Cd<sub>2</sub>HgMg<sub>2</sub>S<sub>5</sub> (space group R3m, No. 160) was studied in HSE06, where its average electron effective mass equals 0.19 m_0.
ordered Mg<sub>0.2</sub>Cd<sub>0.8</sub>Se (space group R3m, No. 160) was studied in HSE06, where its theoretical bandgap energy equals 1.8 eV.
Within r2SCAN, NbO<sub>8</sub>Sc<sub>2</sub>Ta (space group P2, No. 3) is found to have an average electron effective mass of 2.10 m_0.
Within MACE-MPA-0 (machine-learned potential), Tl2Li3I5 (space group C2/m) is found to have a formation enthalpy of -1.1 eV/atom.
Within r2SCAN, HgSe<sub>6</sub>Zn<sub>5</sub> (space group P3m1, No. 156) is found to have a mean atomic volume of 24 Å³/atom.
Within optB86b-vdW, CuIn (space group P6/mmm, No. 191) is found to have a formation enthalpy of 0.0 eV/atom.
Within r2SCAN, La2SnN (space group R-3m) (remark: doubtful) is found to have an intraband plasma energy for polarisation parallel to the c axis of 1.796 eV and a ρλ along the c-axis of 74.26 10⁻¹⁶ Ω m².
Within HSE06, ZrNb3C3 (space group R3m) (at 3 GPa) (remark: doubtful: the average over energy may be far from the value at the Fermi level itself, and can even change the other way) is found to have a DOS within ~0.2 eV of E<sub>F</sub> of 0.570 states/eV per atom.
As<sub>3</sub>Ga<sub>2</sub>In<sub>2</sub>P (space group R3m, No. 160) was studied in HSEsol, where its theoretical lowest direct bandgap equals 0.480 eV.
Within LDA (VWN), Al2AgCu5 (space group P4/mmm) is found to have a DOS within ~0.2 eV of E<sub>F</sub> of 0.302 states/eV per atom.
CsRbSeZn (space group F-43m, No. 216) was studied in r2SCAN, where its hole effective mass (harmonic mean over directions) equals 0.952 m_0.
CaAg3Zn2 (space group Cmmm) was studied in PBEsol, where its lowest optical phonon frequency at Γ (imaginary shown as negative) equals 62.34 cm-1, its λ<sub>ep</sub> equals 0.409 and its electron mean free path λ (300 K) equals 10.78 nm.
Within vdW-DF2, CuIn2AsTe2 (space group I-4m2) is found to have a mean atomic volume of 34 Å³/atom.
Within HSE06, Al<sub>2</sub>MgO<sub>4</sub> (space group Imma, No. 74) is found to have a theoretical bandgap energy of 6.6 eV.
PdPtTa<sub>2</sub> (space group Amm2, No. 38) was studied in WC, where its DOS within ~0.2 eV of E<sub>F</sub> equals 1.023 states/eV per atom and its mean carrier speed at the Fermi energy equals 3.256 10⁵ m/s.
Within r2SCAN, NScTi (space group P-6m2, No. 187) (on the lattice of ScZrN) is found to have a theoretical bandgap energy of 0.0 eV.
Within HSE06+BSE, double perovskite Ba<sub>2</sub>NbO<sub>6</sub>Sc is found to have an E<sub>b</sub>^exc of the direct-exciton ground state of 0.655 eV and a refractive index at 589 nm including excitonic effects of 2.257.
Within HISS, ErNaO<sub>2</sub> (space group I4<sub>1</sub>/amd, No. 141) is found to have a net magnetization of 0.8 μB per atom.
Within r²SCAN+D3(BJ), PdSTaTe<sub>3</sub> (space group P3m1, No. 156) is found to have a K<sub>0</sub> of 38 GPa.
Within LDA, CsI<sub>4</sub>In<sub>2</sub>Rb (space group C2, No. 5) (remark: doubtful) is found to have an average electron effective mass of 0.47 m_0.
Within r2SCAN, Sr2HfSe4 (space group Pbam) is found to have a crystallographic density D<sub>x</sub> of 5.601 g cm⁻³, a mean nearest-neighbour distance of 2.784 Å, a unit cell dimension a of 7.667 Å, a cell parameter along the b axis of 12.45 Å, a c-axis lattice parameter of 4.159 Å and a first-shell ⟨d⟩ at the Se site of 2.720 Å.
ZnLaRu2Ge2 (space group P4mm) (on the lattice of MgLaRu2Ge2) was studied in PBEsol, where its DOS within ~0.2 eV of E<sub>F</sub> equals 0.424 states/eV per atom, its direction-averaged Drude plasma frequency equals 2.811 eV, its ħω_p,ab equals 2.882 eV, its intraband plasma energy for polarisation parallel to the c axis equals 2.664 eV, its direction-averaged resistivity scaling figure of merit (ρ<sub>0λ</sub>) equals 24.80 10⁻¹⁶ Ω m² and its ρ<sub>0λ</sub> within the basal plane equals 22.61 10⁻¹⁶ Ω m².
ScSe (space group P-6m2, No. 187) was studied in PBEsol, where its second-order elastic constant C<sub>13</sub> equals 53.82 GPa, its second-order elastic constant C<sub>33</sub> equals 214.9 GPa, its second-order elastic constant C<sub>44</sub> equals 76.31 GPa, its Poisson's ratio (Voigt–Reuss–Hill average) equals 0.230, its speed of sound (longitudinal, polycrystalline) equals 5.716 km/s and its S-wave velocity of the polycrystalline material equals 3.383 km/s.
Zn5S2Se2Te (space group R3m) was studied in HSE06, where its theoretical lowest direct bandgap equals 1.289 eV.
Li<sub>2</sub>MgSSe<sub>3</sub>Sn (space group Cm, No. 8) was studied in r2SCAN, where its formation enthalpy equals -1.1 eV/atom.
Within HSE06, BaZn (space group P4/mmm) (remark: doubtful: it includes the strain energy of another functional's geometry) is found to have a formation enthalpy of -0.1 eV/atom.
Within PET-OMAD-S (machine-learned potential), AlGa<sub>3</sub>Mg<sub>2</sub>O<sub>8</sub> (space group R3m, No. 160) (-2.25% biaxial strain in the (0001) plane) is found to have an elastic strain energy of 12.30 meV/atom and an average in-plane stress (tensile positive) of -8.837 GPa.
Within PBEsol, AlAuCu<sub>2</sub> (space group Pmmm, No. 47) is found to have a formation enthalpy of -0.2 eV/atom.
MgSe<sub>3</sub>Te<sub>2</sub>Zn<sub>4</sub> (space group Cm, No. 8) (-2% biaxial strain in the (001) plane) was studied in r2SCAN, where its unit cell dimension a equals 13.55 Å, its cell parameter along the b axis equals 4.099 Å, its c-axis lattice parameter equals 10.28 Å, its crystallographic density D<sub>x</sub> equals 5.121 g cm⁻³, its mean nearest-neighbour distance equals 2.487 Å and its minimum distance from Zn to its nearest neighbors equals 2.433 Å.
Within r2SCAN, InBiTa2O8 (space group P-1) is found to have a mean atomic volume of 13 Å³/atom.
Within LAK, ordered Sn<sub>0.125</sub>Ge<sub>0.25</sub>Si<sub>0.625</sub> (space group P-42m, No. 111) (-1% uniaxial strain along [001]) is found to have an elastic strain energy of 0.851 meV/atom and a uniaxial tensile stress (negative in compression) of -1.152 GPa.
Cd<sub>4</sub>Mo (space group Im-3m, No. 229) was studied in WC, where its lowest optical phonon frequency at Γ (imaginary shown as negative) equals -37.56 cm-1.